DFT results

crystal & symmetry & experiment & functional & calculated widest band gap in the vicinity of the Fermi level [eV] & calculated highest occupied to lowest unoccupied eigenvalue gap [eV] \\
\hline
rhombohedral ordered Ge$_{1.5}$Si$_{1.5}$N$_{4}$ & R-3m, No. 166 & - & DFT (LDA) & 1.501 & 1.501 \\
elemental silicon (Si) & - & band gap 1.1 eV (crystalline) & HSE06@PBE & 1.147 & 1.147 \\
gallium mononitride (GaN) & - & band gap 3.4 eV (2H) & DFT-PBE & 1.936 & 1.936 \\
orthorhombic Mg$_{2}$SnSe$_{3}$ & Immm, No. 71 & - & DFT-HSE06 & 1.257 & 1.257 \\